Relaxed structures from a DFT study of the etch step (*Ge)GeF3 + H(g) → *Ge• + GeHF3(g) (H• breaking the last Ge-Ge back bond; once the site has reacted with 2 F2) on Si0.5Ge0.5(100)-(2×1), with one F on each dimer atom

They can include metastable forms and reference structures, such as a clean host or a free molecule. Learned potentials proposed many of the starting structures, and made any amorphous part.

A slab (F12Ge28H17Si28, net moment 1 μB), relaxed in r2SCAN+rVV10 with the first 32 atoms held:
85
Lattice="11.0667 0 0 0 11.0667 0 0 0 25" pbc="T T F"
H 3.6 0.84 6.01
H 9.12 0.84 6.01
H 4.7 1.92 6.02
H 10.26 1.95 6.04
H 0.81 3.58 6.04
H 6.37 3.6 6.02
H 1.93 4.68 6.03
H 7.48 4.72 6.05
H 9.13 6.33 6.04
H 3.58 6.37 6
H 4.72 7.49 6.04
H 10.24 7.5 6.04
H 0.83 9.1 6.05
H 6.34 9.12 6.04
H 1.93 10.23 6.02
H 7.47 10.22 6.02
Ge 2.77 0 6.96
Ge 8.3 0 6.96
Si 0 2.77 6.96
Ge 5.53 2.77 6.96
Ge 2.77 5.53 6.96
Si 8.3 5.53 6.96
Si 0 8.3 6.96
Si 5.53 8.3 6.96
Si 1.38 1.38 8.34
Ge 6.92 1.38 8.34
Si 4.15 4.15 8.34
Ge 9.68 4.15 8.34
Si 1.38 6.92 8.34
Si 6.92 6.92 8.34
Ge 4.15 9.68 8.34
Ge 9.68 9.68 8.34
Si 5.539 0 9.714
Si 2.743 2.792 9.686
Si 0.042 5.519 9.697
Ge 5.533 5.529 9.719
Ge 2.747 8.28 9.745
Si 8.262 8.301 9.662
Ge 0 0.034 9.764
Ge 8.331 2.736 9.783
Ge 9.686 6.949 10.978
Ge 4.172 1.423 11.059
Si 1.345 4.11 11.106
Si 6.959 4.178 11.063
Ge 6.89 9.642 11.102
Si 1.407 9.709 11.08
Si 9.689 1.373 11.218
Ge 4.147 6.901 11.21
Si 8.276 5.606 12.328
Si 2.784 0.004 12.386
Ge 11.056 8.342 12.417
Ge 5.612 2.849 12.48
Si 0.02 2.734 12.552
Ge 2.708 5.449 12.582
Si 5.54 8.306 12.585
Ge 8.321 10.976 12.574
Si 1.414 1.284 13.824
Ge 9.723 4.356 13.754
Si 6.978 6.886 13.818
Si 4.064 9.692 13.823
Ge 6.766 1.236 13.903
Ge 1.293 6.921 13.934
Ge 4.185 4.104 13.991
Si 9.757 9.642 13.961
F 8.297 3.718 14.701
Si 4.925 0.345 15.117
Ge 3.243 2.145 15.113
Ge 8.794 7.785 15.123
Ge 2.213 8.854 15.071
Si 0.493 10.609 15.103
Si 5.544 5.638 15.203
Si 10.546 6.061 15.198
F 9.944 1.908 15.384
Ge 8.247 1.65 15.764
F 4.548 6.715 15.827
F 8.424 11.057 16.288
F 6.293 4.919 16.392
F 0.286 10.947 16.641
F 5.356 11.054 16.607
F 2.774 2.533 16.742
F 10.897 5.593 16.673
F 8.236 8.112 16.734
F 2.625 8.557 16.735
F 7.959 2.524 17.195
H 9.824 0.839 18.763

A slab (F9Ge27H16Si28, net moment 1 μB), relaxed in r2SCAN+rVV10 with the first 32 atoms held:
80
Lattice="11.0667 0 0 0 11.0667 0 0 0 25" pbc="T T F"
H 3.6 0.84 6.01
H 9.12 0.84 6.01
H 4.7 1.92 6.02
H 10.26 1.95 6.04
H 0.81 3.58 6.04
H 6.37 3.6 6.02
H 1.93 4.68 6.03
H 7.48 4.72 6.05
H 9.13 6.33 6.04
H 3.58 6.37 6
H 4.72 7.49 6.04
H 10.24 7.5 6.04
H 0.83 9.1 6.05
H 6.34 9.12 6.04
H 1.93 10.23 6.02
H 7.47 10.22 6.02
Ge 2.77 0 6.96
Ge 8.3 0 6.96
Si 0 2.77 6.96
Ge 5.53 2.77 6.96
Ge 2.77 5.53 6.96
Si 8.3 5.53 6.96
Si 0 8.3 6.96
Si 5.53 8.3 6.96
Si 1.38 1.38 8.34
Ge 6.92 1.38 8.34
Si 4.15 4.15 8.34
Ge 9.68 4.15 8.34
Si 1.38 6.92 8.34
Si 6.92 6.92 8.34
Ge 4.15 9.68 8.34
Ge 9.68 9.68 8.34
Si 2.738 2.797 9.666
Si 0.037 5.521 9.698
Ge 5.533 5.533 9.721
Ge 2.749 8.281 9.74
Si 8.265 8.292 9.686
Si 5.541 11.063 9.713
Ge 0 0.036 9.763
Ge 8.33 2.74 9.784
Ge 4.137 1.407 11.023
Ge 9.656 6.891 11.021
Si 1.376 4.134 11.084
Si 6.924 4.152 11.065
Si 1.402 9.699 11.074
Ge 6.908 9.675 11.126
Si 9.709 1.393 11.214
Ge 4.158 6.923 11.21
Ge 5.574 2.791 12.45
Si 8.243 5.521 12.394
Ge 11.055 8.321 12.399
Si 2.783 11.057 12.382
Si 0.073 2.758 12.513
Ge 2.715 5.48 12.577
Si 5.547 8.332 12.592
Ge 8.323 11.058 12.61
Si 1.436 1.303 13.809
Ge 9.743 4.258 13.8
Si 6.965 6.891 13.825
Si 4.119 9.763 13.845
Ge 1.301 6.946 13.943
Si 9.763 9.651 13.91
Ge 6.839 1.376 13.964
Ge 4.187 4.112 13.953
F 8.728 3.184 14.794
Si 5.001 0.437 15.15
Ge 3.26 2.174 15.11
Ge 8.808 7.793 15.088
Ge 2.246 8.893 15.079
Si 0.485 10.625 15.066
Si 5.57 5.593 15.195
Si 10.546 6.048 15.187
F 4.609 6.602 15.964
F 6.415 4.793 16.271
F 0.133 11.053 16.561
F 5.347 11.065 16.64
F 2.741 2.577 16.725
F 10.891 5.624 16.68
F 8.275 8.216 16.694
F 2.624 8.577 16.748

A slab (F12Ge28H17Si28), relaxed in r2SCAN+rVV10 with the first 32 atoms held:
85
Lattice="11.0667 0 0 0 11.0667 0 0 0 25" pbc="T T F"
H 3.6 0.84 6.01
H 9.12 0.84 6.01
H 4.7 1.92 6.02
H 10.26 1.95 6.04
H 0.81 3.58 6.04
H 6.37 3.6 6.02
H 1.93 4.68 6.03
H 7.48 4.72 6.05
H 9.13 6.33 6.04
H 3.58 6.37 6
H 4.72 7.49 6.04
H 10.24 7.5 6.04
H 0.83 9.1 6.05
H 6.34 9.12 6.04
H 1.93 10.23 6.02
H 7.47 10.22 6.02
Ge 2.77 0 6.96
Ge 8.3 0 6.96
Si 0 2.77 6.96
Ge 5.53 2.77 6.96
Ge 2.77 5.53 6.96
Si 8.3 5.53 6.96
Si 0 8.3 6.96
Si 5.53 8.3 6.96
Si 1.38 1.38 8.34
Ge 6.92 1.38 8.34
Si 4.15 4.15 8.34
Ge 9.68 4.15 8.34
Si 1.38 6.92 8.34
Si 6.92 6.92 8.34
Ge 4.15 9.68 8.34
Ge 9.68 9.68 8.34
Si 2.733 2.802 9.681
Si 0.035 5.52 9.711
Ge 5.531 5.537 9.723
Ge 2.748 8.281 9.734
Si 8.274 8.275 9.708
Si 5.539 11.055 9.714
Ge 11.065 0.046 9.767
Ge 8.328 2.749 9.781
Ge 4.12 1.39 11.017
Si 1.369 4.138 11.109
Si 6.922 4.158 11.061
Ge 9.663 6.874 11.065
Si 1.398 9.694 11.056
Ge 6.909 9.664 11.123
Si 9.714 1.42 11.208
Ge 4.152 6.922 11.202
Ge 5.552 2.784 12.415
Ge 0.011 8.339 12.425
Si 2.766 11.035 12.393
Si 8.238 5.482 12.45
Si 0.084 2.745 12.572
Ge 2.695 5.519 12.613
Si 5.534 8.324 12.603
Ge 8.337 11.054 12.58
Si 1.406 1.222 13.833
Si 6.965 6.898 13.827
Ge 6.843 1.365 13.903
Ge 4.178 4.104 13.919
Ge 9.846 4.347 13.874
Si 4.1 9.743 13.855
Si 9.831 9.738 13.877
Ge 1.402 7.089 14.012
H 7.631 2.279 14.827
Si 5.048 0.399 15.091
Ge 3.297 2.118 15.09
Ge 8.827 7.876 15.061
Si 5.587 5.56 15.209
Si 10.624 6.198 15.178
Ge 2.231 9.071 15.21
F 9.055 3.544 15.269
Si 0.309 10.723 15.542
F 10.097 0.963 15.846
F 0.588 3.153 15.821
F 4.637 6.521 16.039
F 6.449 4.712 16.234
F 8.213 8.25 16.648
F 5.43 11.059 16.587
F 10.851 5.738 16.691
F 10.75 9.777 16.708
F 1.131 0.632 16.767
F 3.031 2.56 16.766
F 2.797 8.566 16.785
Ge 10.908 2.238 17.134

A slab (F12Ge28H17Si28, net moment 1 μB), relaxed in r2SCAN+rVV10 with the first 32 atoms held:
85
Lattice="11.0667 0 0 0 11.0667 0 0 0 27.5" pbc="T T F"
H 3.6 0.84 6.01
H 9.12 0.84 6.01
H 4.7 1.92 6.02
H 10.26 1.95 6.04
H 0.81 3.58 6.04
H 6.37 3.6 6.02
H 1.93 4.68 6.03
H 7.48 4.72 6.05
H 9.13 6.33 6.04
H 3.58 6.37 6
H 4.72 7.49 6.04
H 10.24 7.5 6.04
H 0.83 9.1 6.05
H 6.34 9.12 6.04
H 1.93 10.23 6.02
H 7.47 10.22 6.02
Ge 2.77 0 6.96
Ge 8.3 0 6.96
Si 0 2.77 6.96
Ge 5.53 2.77 6.96
Ge 2.77 5.53 6.96
Si 8.3 5.53 6.96
Si 0 8.3 6.96
Si 5.53 8.3 6.96
Si 1.38 1.38 8.34
Ge 6.92 1.38 8.34
Si 4.15 4.15 8.34
Ge 9.68 4.15 8.34
Si 1.38 6.92 8.34
Si 6.92 6.92 8.34
Ge 4.15 9.68 8.34
Ge 9.68 9.68 8.34
Si 5.539 0 9.714
Si 2.743 2.792 9.686
Si 0.042 5.519 9.697
Ge 5.533 5.529 9.719
Ge 2.747 8.28 9.745
Si 8.262 8.301 9.662
Ge 0 0.034 9.764
Ge 8.331 2.736 9.783
Ge 9.686 6.949 10.978
Ge 4.172 1.423 11.059
Si 1.345 4.11 11.106
Si 6.959 4.178 11.063
Ge 6.89 9.642 11.102
Si 1.407 9.709 11.08
Si 9.689 1.373 11.218
Ge 4.147 6.901 11.21
Si 8.276 5.606 12.328
Si 2.784 0.004 12.387
Ge 11.056 8.342 12.417
Ge 5.612 2.849 12.48
Si 0.02 2.734 12.552
Ge 2.708 5.449 12.582
Si 5.54 8.306 12.585
Ge 8.321 10.976 12.574
Si 1.414 1.284 13.824
Ge 9.723 4.356 13.754
Si 6.978 6.886 13.818
Si 4.064 9.692 13.823
Ge 6.766 1.236 13.903
Ge 1.293 6.921 13.934
Ge 4.185 4.104 13.991
Si 9.757 9.642 13.96
F 8.297 3.718 14.701
Si 4.925 0.345 15.117
Ge 3.243 2.145 15.113
Ge 8.794 7.785 15.123
Ge 2.213 8.854 15.071
Si 0.493 10.609 15.103
Si 5.544 5.638 15.203
Si 10.546 6.061 15.198
F 9.945 1.908 15.384
Ge 8.247 1.65 15.764
F 4.548 6.715 15.827
F 8.424 11.057 16.288
F 6.293 4.92 16.392
F 0.286 10.947 16.641
F 5.356 11.054 16.607
F 2.774 2.533 16.742
F 10.897 5.593 16.673
F 8.236 8.112 16.734
F 2.625 8.557 16.735
F 7.959 2.524 17.195
H 9.827 0.842 18.763
